With GGA-PBEsol, we obtain for ordered Al1.75Ga0.25NP in P1, No. 1 (remark: doubtful: it relaxed to a cell whose proportions differ from the given one's by over 8%) a ΔH_mix relative to Ga2NP (Cm) and Al2NP (Cm) of 19.91 meV atom⁻¹.
With r²SCAN+D3(BJ), we obtain for a 2D form of ordered SnS0.5Se1.5 in P2/m, No. 10 (2-layer stack) a nearest-neighbor distance averaged over all atoms of 2.649 Å, a distance between the outermost atomic planes of 9.243 Å and an average layer-to-layer distance of 6.117 Å.
With PET-MAD-S 1.6 (machine-learned potential), we obtain for Se_As (next to 1 Al and 3 Ga) in Al4Ga2N3As3 in P3m1, No. 156 (1 out of 9) a substitution energy of -0.31 eV.
Calculations on the ordered GaP0.75Sb0.25(100) surface in I-42m, No. 121 (film thickness 5.6 Å) with optPBE-vdW (remark: doubtful: the cells may differ in a second way, such as a distortion that only some of them made, so their differences needn't come from the stated change) yield a work function Φ of 5.05 eV.